Computed values

Crystal & Symmetry & Theory & Result \\
\hline
CuAuIn & Imma & r²SCAN & size of the In NMR quadrupolar coupling CQ 34.5 MHz; highest In NQR frequency 5.74 MHz \\
Ta₂CrMn & #225 & r²SCAN & interband imaginary permittivity ε″ at 0.5 eV 42; interband imaginary permittivity ε″ at 0.75 eV 23; interband imaginary permittivity ε″ at 1 eV 18; interband imaginary permittivity ε″ at 1.25 eV 15; interband imaginary permittivity ε″ at 1.5 eV 20; interband imaginary permittivity ε″ at 2 eV 27 \\
Ti₃AuAl₂ & #123 & r²SCAN & mean imaginary part of the interband dielectric function from 800 to 2500 nm 32 \\
La₇Hf & #225 & r²SCAN & N(EF) including spin-orbit coupling 1.63 per eV per atom; cohesive energy per atom with spin-orbit coupling (SOC) 3.99 eV/atom \\
Rb2CeAg2S4 & C2/m & HSE & theoretical min. direct gap 1.66 eV; bandgap calculated with spin–orbit coupling (SOC) 1.30 eV; theoretical Eg^dir (with SOC) 1.54 eV \\
Zr6MnSe2 & P-62m & r²SCAN & Zr 4d electron count per atom (filled states) 3.2; centre of gravity of the occupied Zr 4d states with respect to the Fermi energy -1.82 eV; Mn 3d electron count per atom (filled states) 5.8; centre of gravity of the occupied Mn 3d states with respect to the Fermi energy -2.27 eV; Se 4p electron count per atom (filled states) 4.4; centre of gravity of the occupied Se 4p states with respect to the Fermi energy -5.58 eV \\
Ni₅Pd₆Cu & #71 & r²SCAN & DOS at the Fermi level 1.11 per eV per atom \\
NaLi₂CoH₆ & #164 & r²SCAN & nearest-neighbour bond length d(Co–H) 1.53 Å; nearest-neighbour bond length d(Li–H) 1.90 Å; nearest-neighbour bond length d(Na–H) 2.26 Å \\
Sr₂MgCu₃Sb₄ & #115 & r²SCAN & ratio of absorption cross-section to particle volume for a small sphere suspended in water at wavelengths of 400 to 700 nm 9.8 μm²/μm³; ratio of absorption cross-section to particle volume for a small sphere suspended in water at wavelengths of 700 to 1350 nm 9.9 μm²/μm³ \\
BaAgAl2 & Cmcm & r²SCAN & elastic constant C11 106 GPa; elastic constant C12 22.7 GPa; elastic constant C13 33.4 GPa; elastic constant C22 70.2 GPa; elastic constant C23 24.9 GPa; elastic constant C33 80.5 GPa \\
HfCrSb₄ & #8 & r²SCAN & ρλ along the worst axis 51.1 ×10⁻¹⁶ Ω m² \\
Pt₂RhIn & #123 & HSE & theoretical E_gap 0.0 eV \\
DyZnAl & P63/mmc & r²SCAN & size of the Al NMR quadrupolar coupling CQ 8.06 MHz; highest Al NQR frequency 2.42 MHz \\
Ti3Mn8In & Cm & r²SCAN & incompressibility 72 GPa \\
rubidium sesquioxide & #43 & r²SCAN & average Bader charge of Rb 0.86 e; average Bader charge of O -0.57 e \\
CaPdIn₃ & #107 & r²SCAN & incompressibility 60 GPa \\
NbRhGa & #187 & r²SCAN & mean imaginary part of the interband dielectric function from 800 to 2500 nm 11 \\
TaPtGa & F-43m & r²SCAN & atomic volume 18 Å³ per atom \\
VCrNiPt & #47 & r²SCAN & electric field gradient Vzz at V 2.16 ×10²¹ V/m²; asymmetry parameter η of the V EFG tensor 0.58; size of the V NMR quadrupolar coupling CQ 2.72 MHz; highest V NQR frequency 0.562 MHz; electric field gradient Vzz at Cr 1.34 ×10²¹ V/m²; asymmetry parameter η of the Cr EFG tensor 0.51 \\
La₂Ir₃Al & #166 & r²SCAN & DOS at the Fermi level 0.34 per eV per atom \\
BaZrWO₆ & #163 & r²SCAN & Ba 5p electron count per atom (filled states) 5.9; normalized first moment of the occupied Ba 5p projected density of states about the VBM -10.08 eV; Zr 4d electron count per atom (filled states) 1.7; normalized first moment of the occupied Zr 4d projected density of states about the VBM -3.00 eV; W 5d electron count per atom (filled states) 3.0; normalized first moment of the occupied W 5d projected density of states about the VBM -4.09 eV \\
Sr₄GaTaO₈ & #65 & r²SCAN & Ga 4s electron count per atom (filled states) 0.5; normalized first moment of the occupied Ga 4s projected density of states about the VBM -6.02 eV; Ga 4p electron count per atom (filled states) 0.7; normalized first moment of the occupied Ga 4p projected density of states about the VBM -3.68 eV; Ta 5d electron count per atom (filled states) 2.4; normalized first moment of the occupied Ta 5d projected density of states about the VBM -3.90 eV \\
ilmenite sodium bismuthate & - & r²SCAN & B/G 2.14; longitudinal speed of sound 4.12 km s⁻¹; S-wave velocity VS 2.21 km s⁻¹; average sound velocity 2.47 km s⁻¹; Debye temperature θD 303 K; glass limit of κ_lat 0.81 W/(m K) \\
Mn₂CuAl & #99 & r²SCAN & magnetization 0.11 T; spin polarization P at the Fermi energy -14 % \\
Hf3NiPd2GaAl2 & Amm2 & r²SCAN & ratio of absorption cross-section to particle volume for a small sphere suspended in water at wavelengths of 400 to 700 nm 13 μm²/μm³; ratio of absorption cross-section to particle volume for a small sphere suspended in water at wavelengths of 700 to 1350 nm 3.7 μm²/μm³ \\
C₁₈H₂₂CuN₄O₆ & #2 & r²SCAN+rVV10 & C 2p electron count per atom (filled states) 2.7; normalized first moment of the occupied C 2p projected density of states about the VBM -5.53 eV; O 2p electron count per atom (filled states) 4.7; normalized first moment of the occupied O 2p projected density of states about the VBM -3.62 eV \\
Rb₃Na₂MgF₉ & #164 & r²SCAN & nearest-neighbour bond length d(Mg–F) 1.97 Å; nearest-neighbour bond length d(Na–F) 2.21 Å; nearest-neighbour bond length d(Rb–F) 2.97 Å \\
V₅W₄Fe & #123 & r²SCAN & d ln M/d ln V 3.19; bulk modulus −V(∂P/∂V) 226 GPa \\
VCoIr2 & P4/mmm & r²SCAN & V 3d electron count per atom (filled states) 3.9; centre of gravity of the occupied V 3d states with respect to the Fermi energy -2.78 eV; Co 3d electron count per atom (filled states) 7.7; centre of gravity of the occupied Co 3d states with respect to the Fermi energy -2.31 eV; Ir 5d electron count per atom (filled states) 7.9; centre of gravity of the occupied Ir 5d states with respect to the Fermi energy -3.76 eV \\
Cs₂Hg₃Br₈ & #12 & r²SCAN+rVV10 & formation energy from the elements -1.0 eV/atom \\
TlBiMnBr₆ & #163 & r²SCAN+U+rVV10 & Tl 6s electron count per atom (filled states) 2.0; normalized first moment of the occupied Tl 6s projected density of states about the VBM -3.41 eV; Tl 6p electron count per atom (filled states) 0.8; Bi 6s electron count per atom (filled states) 2.0; normalized first moment of the occupied Bi 6s projected density of states about the VBM -9.68 eV; Bi 6p electron count per atom (filled states) 2.0 \\
YIn₂PuSe₄ & #10 & r²SCAN+rVV10 & electric field gradient Vzz at Y 0.77 ×10²¹ V/m²; asymmetry parameter η of the Y EFG tensor 0.11 \\